DFT results

GGA-PBE run on ordered ZrGe0.5Si0.5O4 in I-4, (001) in-plane biaxial strain of -2% finished: atomic volume = 10.2 Å³/atom
PET-OMAD-S (machine-learned potential) run on TaRu2Al in P4/mmm, +1.5% strain along the [100] axis, no transverse cell relaxation finished: strain energy per atom = 3.886 meV atom⁻¹, longitudinal stress in uniaxial tension (+) or compression (−) = 5.722 GPa
GGA-PBE run on Pb4As in I4/mmm finished: DOS within ~0.2 eV of EF = 0.496 states/eV per atom
r²SCAN run on CaBAs in C2/m finished: cell length a = 8.369 Å, b = 3.609 Å, lattice constant c = 9.052 Å, mass density = 3.237 g/cm^3, mean NN distance = 2.255 Å, angle between the a and c axes of the conventional cell = 109.2 degrees
r²SCAN run on Cd3Zn2Se5 in R3m, +1% biaxial strain in the (11-20) plane finished: directional harmonic mean hole mass ⟨1/mh*⟩⁻¹ = 0.288 m_0, strain energy per atom = 1.332 meV atom⁻¹, direction-averaged in-plane stress σip (positive for tension) = 0.932 GPa
LDA run on LiCaN in Pnma finished: computed minimum vertical band gap = 1.544 eV
LDA run on GaSc5N6 in P-6m2, +3% strain along the [0001] axis, no transverse cell relaxation finished: computed minimum vertical band gap = 1.184 eV
r²SCAN run on ordered GaTe0.5Se0.5, 2D sheet, under an in-plane biaxial strain of +1% (remark: doubtful) finished: electron affinity χ = 4.20 eV
GGA-PBEsol run on Ta2CrC2 in R-3m, spins antiparallel between neighbouring (11-20) planes finished: computed band gap = 0.00 eV
PET-MAD-S 1.6 (machine-learned potential) run on ordered Sc0.6Ga0.4N in C2/m finished: formation energy = -1.37 eV/atom
GGA-PBEsol run on HfZr2N3 in C2/m, under +4.5% shear between [100] and [010] finished: computed band gap = 0.00 eV
GGA-PBEsol run on Mg4CdO5 in Immm finished: lowest q = 0 optical phonon frequency ν_opt (minus sign if imaginary) = 105.2 cm⁻¹, mean clamped-ion dielectric constant = 3.763, direction-averaged n(0) = 1.940
rigid-ion Morse (force field) run on Cu2MgSiO4 in P-3m1, at p = 6 GPa finished: atomic volume = 10.5 Å³/atom
GGA-PBE run on InAlBi2 in F-43m finished: computed band gap = 0.00 eV
GGA-PBE run on In3ScAl2N6 in P31m, [11-20] axis strained uniaxially by -0.8% finished: directional harmonic mean hole mass ⟨1/mh*⟩⁻¹ = 0.531 m_0, strain energy per atom = 0.493 meV atom⁻¹, longitudinal stress in uniaxial tension (+) or compression (−) = -1.381 GPa
WC run on ordered Sc0.5In0.5N in P4/mmm finished: G_Hill = 120.1 GPa, Hill-averaged Young's modulus = 297.2 GPa, elastic constant C11 = 376.3 GPa, elastic constant C12 = 78.99 GPa, elastic constant C13 = 122.6 GPa
GGA-PBE run on ZrCu5 in F-43m finished: formation energy = -0.13 eV/atom
r2SCAN+rVV10 run on TaV2CN2 in Amm2 finished: DOS within ~0.2 eV of EF = 0.585 states/eV per atom
PET-OMat-S (machine-learned potential) run on ordered MnSn0.5Si0.5 in P-6m2 finished: elastic constant C44 = 64.57 GPa
vdW-DF-cx run on Zn6SeTe5 in P3m1, [1-100] axis strained uniaxially by +1% finished: directional harmonic mean hole mass ⟨1/mh*⟩⁻¹ = 0.249 m_0, strain energy per atom = 0.556 meV atom⁻¹, longitudinal stress in uniaxial tension (+) or compression (−) = 0.629 GPa
HSE06@PBE run on MoS2, 2D sheet finished: computed minimum vertical band gap = 2.178 eV
GGA-PBEsol run on ordered Zr0.25Ti0.75Se2 in Cmmm (remark: doubtful: it includes the strain energy of another functional's geometry) finished: formation energy = -1.03 eV/atom
GGA-PBE run on Ba4PbO5 in I4/mmm finished: electron effective mass m* = 0.29 m_0
GGA-PBEsol run on SrBeTiPb2 in P4/nmm, (001) in-plane biaxial strain of +1.5% finished: computed band gap = 0.00 eV
optB88-vdW run on HfWN2 in P-6m2, +3% biaxial strain in the (0001) plane finished: atomic volume = 11.2 Å³/atom
GGA-PBE run on Pd2GeBi in Cm finished: shortest center-to-vertex distance in the Ge coordination polyhedron = 2.634 Å, longest Ge bond length in the first coordination shell = 2.934 Å
MACE-MPA-0 (machine-learned potential) run on ordered Ga1.5Al0.5NAs in Cmm2, (001) in-plane biaxial strain of +1% (remark: doubtful: it relaxed to a cell whose proportions differ from the given one's by over 8%) finished: atomic volume = 16.8 Å³/atom
PET-MAD-S 1.6 (machine-learned potential) run on IrTe2 in C2/m, +2% biaxial strain in the (001) plane, other dimensions held finished: strain energy per atom = 13.30 meV atom⁻¹, direction-averaged in-plane stress σip (positive for tension) = 4.180 GPa
rev-vdW-DF2 run on 2H-WTe2 in P6_3/mmc finished: atomic volume = 26.6 Å³/atom
r²SCAN run on Rh in P6_3/mmc finished: lowest q = 0 optical phonon frequency ν_opt (minus sign if imaginary) = 91.35 cm⁻¹
PET-OMat-S (machine-learned potential) run on PdNiGeSi in Pm finished: G_Hill = 49.60 GPa, Hill-averaged Young's modulus = 132.6 GPa, Poisson's ratio (Voigt–Reuss–Hill average) = 0.337, polycrystalline longitudinal elastic wave velocity vl = 5.128 km s⁻¹, aggregate shear-wave velocity VS = 2.544 km s⁻¹, Debye temperature from elastic constants = 349.4 K
BLYP run on SnSiGe2 in I-42d (remark: without LO-TO splitting) finished: highest optical phonon frequency at Γ = 336 cm⁻¹